DFT results

Crystal & System & Functional & Remark & Result \\
\hline
H interstitial close to the Si(111)/SiO2 interface & 2.0 Å into the amorphous SiO2 from interface 2, bonded to 1 O at charge +1, bonded to 1 H at charge -1 & hybrid DFT (HSE06) & one site in one model; the defect moves or rebonds away from this site; this method missed its lab check; includes rebonding & vertical level above valence band of Si (charge 0 to +1) -0.09 eV; relaxation energy after the vertical transition (charge 0 to +1) 0.96 eV; mass-weighted displacement ΔQ between the charge states (+1/0) 5.0 amu^½ Å \\
Si_3≡Si• defect near the interface of the Al-doped HfO2/SiO2/Si(001) stack & 0.7 Å into the Si from interface 4, the lower (001) face of Si against SiO2 & hybrid DFT (HSE06) & one site in one model; this method failed its lab check & vertical level above valence band of Si (charge 0 to -1) 1.22 eV; relaxation energy after the vertical transition (charge 0 to -1) 0.25 eV; vertical level above valence band of Si (charge -1 to 0) 0.61 eV; relaxation energy after the vertical transition (charge -1 to 0) 0.36 eV; mass-weighted displacement ΔQ between the charge states (0/-1) 2.7 amu^½ Å \\
silicon vacancy (V_Si) in the vicinity of the Si(001)-Si4O5N2 interface & 1.8 Å into the Si from interface 2, at a site bonded to 4 Si & hybrid DFT (HSE06) & one site in one model; one charge is only metastable; includes a wider rearrangement of the stack; not converged with the cell's size; this method missed its lab check & vertical level above valence band of Si (charge -1 to -2) 1.37 eV; relaxation energy after the vertical transition (charge -1 to -2) 0.12 eV; vertical level above valence band of Si (charge -2 to -1) 1.05 eV; relaxation energy after the vertical transition (charge -2 to -1) 0.20 eV; mass-weighted displacement ΔQ between the charge states (-1/-2) 2.0 amu^½ Å \\